DFT results

O vacancy near the amorphous Al$_2$O$_3$/amorphous InGa$_3$Zn$_2$O$_8$ interface, at a depth of 0.4 Å in amorphous Al$_2$O$_3$ from interface 2, with 2 Al, 1 Ga and 1 In nearest neighbors | HISS (remark: one site in one model; shallow levels aren't counted; includes a wider rearrangement of the stack; a lower structure may be missing) | thermodynamically stable charge state for all Fermi levels in the gap of amorphous InGa$_3$Zn$_2$O$_8$ 2 e
an O vacancy with added H near the interface of amorphous HfO2 on amorphous InGa3Zn2O8, 5.8 Å into the amorphous HfO2 from interface 1 | r2SCAN meta-GGA (remark: one site in one model; shallow levels aren't counted; the passivant doesn't stay bonded at the defect) | thermodynamically stable charge state for all Fermi levels in the gap of amorphous InGa$_3$Zn$_2$O$_8$ 3 e